At the PBEsol level, GaGeN2 (space group P63/mmc, No. 194) shows a V/N of 12 Å^3/atom.
At the PBE level, Cd2BiAsS6 (space group P-31m) (P-31m order with 67% unlike pairs) shows a V/N of 26 Å^3/atom.
At the PBE level, Cd3ZnS2Se2 (space group Pm, No. 6) (uniaxial [010] strain of +1.5%) shows a V/N of 26 Å^3/atom.
At the PBE+D3 level, a sheet of BiTeCl (+1.6% uniaxial strain along a shortest lattice vector) shows an E_strain of 1.405 meV atom⁻¹ and a 2D uniaxial stress σ (positive in tension) of 0.462 N/m.
At the SCAN level, LaY (space group P-6m2, No. 187) shows a mean density of states in a window of roughly ±0.2 eV centred on EF of 1.586 states/eV per atom and a mean Fermi speed of 3.076 10⁵ m/s.
At the LAK level, a nanosheet of Sb2Ge3O9 (+1% in-plane uniaxial strain perpendicular to the shortest lattice vector) shows a valence band maximum below the vacuum level of 6.7 eV.
According to PBEsol, Pt3In7 (space group Im-3m, No. 229) (remark: doubtful) has a mean density of states in a window of roughly ±0.4 eV centred on EF of 0.278 states/eV per atom.
According to PBEsol, gallium antimonide-I has a V/N of 29 Å^3/atom.
According to PBEsol, K2CuFeH6 (space group P4/mmm) (remark: doubtful: it includes the strain energy of another functional's geometry) has a formation enthalpy of 0.0 eV per atom.
At the PBEsol level, CaPt5 (space group P6/mmm) (on the lattice of BaPt5) shows a calculated energy gap of 0.0 eV.
At the PBE level, germanium nitride (space group P31c, No. 159) (ε_biax = +2% in the (10-10) plane) shows a calculated minimum vertical band gap of 2.147 eV.
At the PBEsol level, Si5CGe4 (space group R3m, No. 160) (uniaxial [1-100] strain of +3%) shows a V/N of 19 Å^3/atom.
According to r2SCAN, SiGe7 (space group Amm2, No. 38) has a lattice parameter a of 3.986 angstrom, a lattice parameter b of 9.794 angstrom, a unit cell dimension c of 9.740 angstrom, a density of 4.686 g cm⁻³ and an average distance from each atom to its closest neighbor of 2.429 angstrom.
At the r2SCAN level, In5N2P3 (space group Cm, No. 8) (ε_biax = -1% in the (11-20) plane) shows a maximum first-shell P–neighbour separation r_max of 2.536 angstrom and a lattice strain perpendicular to the (11-20) planes of 0.836 %.
According to PBE, potassium bismuthate (space group R-3c, No. 167) has a lowest optical-branch frequency at the BZ center (negative for an imaginary mode) of 51.68 cm-1.
At the EAM (force field) level, Au7Cu (space group C2/m, No. 12) (ε_biax = +1% in the (100) plane) shows a V/N of 16 Å^3/atom.